When a surface Ru atom (bonded to 9 Ru, and to 2 C of the adsorbate; 0.1 Å above the adsorbate-free surface's top heavy atom) beside intact adsorbed C2H4 on adsorbate-free Ru(0001) (coverage 0.99 × 10¹⁴ cm⁻²) is calculated with r2SCAN+rVV10, the shortest bond length Ru-Ru is 2.61 Å, the longest bond length Ru-Ru is 2.76 Å and the bond length Ru-C (to the adsorbate) is 2.18 Å.